Within Meep, on r2SCAN+rVV10, ScSb (scandium antimonide) in P6_3/mmc is found to have a wire-grid extinction ratio at 193 nm of 16.9 dB and a wire-grid transmittance at 193 nm of 29 %.
CsBSe3 in P2_1/c was studied in r2SCAN+rVV10, where its net moment equals 0.00 μB/atom.
AcAlO3 in Pm-3m was studied in a photodiode's simulation (drift-diffusion, with HSE06's gap and AMSET on r2SCAN's bands), where its photodiode bandwidth equals 1.80 GHz, its bandwidth-efficiency product equals 0.33 GHz, its saturation current density equals 830.9 A/cm² and its quantum efficiency at 193 nm equals 18 %.
Within r2SCAN, ordered GaSb0.5P0.5 in R3m is found to have a shear modulus of 42 GPa and a Young's modulus of 104 GPa.
Cu2Te (cuprous telluride) in C2/m (temperature: 40) was studied in Boltzmann equation in r2SCAN+rVV10 (remark: without scattering by electrons; metallic, and in good metals electrons carry most of the heat; the lattice part leaves out scattering by electrons, so may be too high), where its mean lattice thermal conductivity at 40 K by the Boltzmann equation in r2SCAN equals 19.50 W/(m K), its lattice thermal conductivity in its worst direction at 40 K by the Boltzmann equation in r2SCAN equals 8.93 W/(m K) and its ratio of the best direction's lattice thermal conductivity to the worst's at 40 K by the Boltzmann equation in r2SCAN equals 2.83.
As2OSe2 in P-1 was studied in HSE06, where its calculated band gap equals 1.62 eV.
Pr3Pd2Ge3 in Cmcm was studied in r2SCAN (remark: 4f moments left out), where its net moment equals 0.00 μB/atom.
Within r2SCAN, Cu2BeSiTe4 in I-42m is found to have a volume of 25.1 Å³/atom.